Calculated properties

| compound | case | method | remark | result |
|---|---|---|---|---|
| hydroxylated monoclinic ZrO2(-111), with 4.5 bridging OH per nm², after adsorbing 6.0 HCl per nm² | removal of one surface atom as H2O(g), 1.33 nm² cell | rev-vdW-DF2//r2SCAN+rVV10 | not checked against measurements; a rebuilt layer, which a real surface needn't reach; an upper bound | energy of removal at the most favourable site found, using surface ligands where any are needed 1.04 eV |
| Hf-substituted anatase TiO2 (1 Hf on Ti sites per 16 formula units) | sp. gr. P-4m2, zero applied stress, in the ideal anatase basis with b ≥ a | PBEsol on r2SCAN+rVV10 geometries | this method missed its lab check | electronic dielectric constant along a 6.67; electronic dielectric constant ε∞ along b 6.67; c-axis electronic dielectric constant 6.10 |
| bare molybdenum(110) | reaction MoO2Cl2 → MoO2Cl* + Cl* at a full inhibitor layer of butylphosphonic acid (bound by BuPO3H2 → PC4H10O3* + ½ H2; 5.9 per nm²), less one molecule per cell,, at a gas pressure of 10 Pa, in a 1.54 nm² simulation cell | transition-state theory on optB88-vdW//r2SCAN+rVV10 | not checked against measurements; from a constrained structure, not a true saddle; other bonds change too; the reference layer relaxed to a lower form; the top may be a constrained point on the way into the layer; with estimated vibrations | base-10 logarithm of the reverse rate coefficient in s⁻¹ at 400 °C 2.5 |
| beta-Si3N4 | vacancy–B defect pair (VN–BSi), charge 0, on the N site with 3 Si at 1.73 Å, atom: N with 1 B at 1.47 Å and 2 Si at 1.76 Å, 1.5 Å from the defect | PBEsol ΔSCF on r2SCAN geometries | such values missed their lab check | nitrogen 1s core-electron binding energy minus its value at the same site in the defect-free lattice 0.24 eV; N 1s core-level binding energy shift relative to the average over N sites in the perfect crystal 0.33 eV |
| hydroxylated monoclinic-phase HfO2 (-111), OH site density 2.3 per nm² terminal plus 2.3 per nm² bridging | reaction O-Hf(NEtMe)3* + H2O → O-Hf(NEtMe)2(OH)* + HNEtMe (co-reactant's ligand exchange; following O-H* + Hf(NEtMe)4 → O-Hf(NEtMe)3* + HNEtMe; the grafted Hf is bonded to two O of the surface), 1.31 nm² slab cell | transition-state theory on rev-vdW-DF2//r2SCAN+rVV10 | r2SCAN+rVV10 missed its lab check on barriers; a higher saddle may lie on the way; the barrier may be largely the molecule's release from another site | log10 of the number of barrier crossings per second per free site from the gas at 1 Torr, 300 °C 1.4; log10 of the number of barrier crossings per second per free site from the gas at 1 Torr, 400 °C 1.5; lg(k/s⁻¹), adsorbed state → TS, at 100 °C -1.9; lg(k/s⁻¹), adsorbed state → TS, at 200 °C 1.2; lg(k/s⁻¹), adsorbed state → TS, at 300 °C 3.3; lg(k/s⁻¹), adsorbed state → TS, at 400 °C 4.7 |
| gas-phase dissociative ionization e⁻ + Ga(EtCp) → Ga⁺ + EtCp + 2 e⁻ | - | PBE0-D3(BJ)//ωB97X-D3(BJ) | not checked against measurements | reaction threshold energy from thermochemistry at 0 K 9.53 eV |
| Hacac adsorbed on Al/Sc-terminated Al3Sc(111) | Hacac: acetylacetone (enol) | optB88-vdW//rev-vdW-DF2 | the same calculation in rev-vdW-DF2 missed its lab check on binding energies | Gibbs adsorption energy within the harmonic approximation at 200 °C and 10 Pa -0.40 eV; Gibbs adsorption energy within the harmonic approximation at 300 °C and 10 Pa -0.11 eV; Gibbs adsorption energy within the harmonic approximation at 400 °C and 10 Pa 0.18 eV |
| one tungsten atom incorporated in delta-phase Ni2Si at the silicon lattice site 3.1 Å below the (100) surface terminated by nickel | b < a < c setting | r2SCAN+rVV10 on rescaled rev-vdW-DF2 geometries | the same calculation in rev-vdW-DF2 missed its lab check on pure metals; the clean slab may be magnetic | substitutional formation energy E_form (W supplied by solid tungsten, Si removed to solid silicon) 3.01 eV |
| silicon (100) surface, 2×1 dimer reconstruction, with one hydrogen atom on each dimer atom | reaction Si-H* + Si3H8 → Si-SiH2(SiH3)* + SiH4, lateral cell area: 1.18 nm² | HSE06-D3(BJ)//r2SCAN+rVV10 | r2SCAN+rVV10 missed its lab check on barriers | activation energy Ea referenced to the adsorbed state 2.23 eV; ETS − E(separated reactants) 1.56 eV |
| amorphous Al2O3 with 7.2×10¹⁴ OH/cm² | HfCl4 adsorbed on a full inhibitor layer of ethanol (bound by EtOH + OH* → C2H5O* + H2O; 5.4 per nm²), less one molecule per cell,, lateral cell area: 1.11 nm² | transition-state theory on HSE06-D3(BJ)//r2SCAN+rVV10 | not checked against measurements; one patch of a glass that a learned potential made; the slab has a lower form; with estimated vibrations | molecular desorption activation energy from the local Arrhenius slope at 250 °C 1.55 eV; log10(k_des/s⁻¹) for molecular desorption at 150 °C -0.8; log10(k_des/s⁻¹) for molecular desorption at 250 °C 2.8; log10(k_des/s⁻¹) for molecular desorption at 350 °C 5.2 |
| gaseous TaCl3(NEtMe) | name: trichloro(ethylmethylamido)tantalum | ωB97M-V//ωB97X-D3(BJ) | - | energy change of the cation on relaxation from the neutral geometry -0.54 eV |
| aluminum- and silicon-doped Pca2_1 HfO2 with the two dopants on 6.25% and 3.12% of the cation sites respectively and 1.56% of the O sites vacant for charge compensation | stress-free boundary conditions, one quasirandom Hf29Al2SiO63 simulation cell, whole-cell polarization switching that swaps polar and spacer layers | r²SCAN | not checked against measurements; the saddle didn't fully converge | ferroelectric switching energy barrier 35.1 meV per formula unit |
| splitting of surface-bound SiH2F2 into surface-bound SiH2F and one fluorine adatom on the silicon/titanium-terminated (131) face of C54 TiSi2 (a-axis shortest, c-axis longest) | - | r2SCAN+rVV10//rev-vdW-DF2 | the same calculation in rev-vdW-DF2 missed its lab check | forward activation barrier from the adsorbed reactant 0.22 eV; TS energy vs. gas-phase reactant -1.16 eV |
| monoclinic As2Te3 | P on the Te site (PTe), at the 4i position with 3 As nearest neighbours, average bond length 2.80 Å, under the growth conditions giving the lowest formation energy, Δμ(P) = 0 eV, Δμ(Te) = -0.01 eV vs. the elemental references | r2SCAN+rVV10 with HSE06 band edges | not checked against measurements | formation energy (charge -1, Fermi level at VBM) 1.05 eV; ΔHf (EF = E_VBM + Eg/2) 0.67 eV |
| Gd-doped wurtzite GaN with Gd on 33.3% of cation sites | fully relaxed, one Ga32Gd16N48 SQS, uniform switching through the layered hexagonal (P6_3/mmc) structure | GGA-PBEsol | the same calculation in r2SCAN+rVV10 missed its lab check; real films switch at far lower fields | forward intrinsic coercive field (maximum-slope estimate from the switching path) 22.9 MV/cm; Ec (intrinsic, max. path slope, backward) 24.2 MV/cm |
| Ir(cyclo[CCHCHCHCH]) adsorbed on Si-terminated IrSi(011) (axes b < a < c) | - | optB88-vdW//rev-vdW-DF2 | the same calculation in rev-vdW-DF2 missed its lab check | formation energy w.r.t. Ir(s) + CH4(g) + H2(g) 5.67 eV |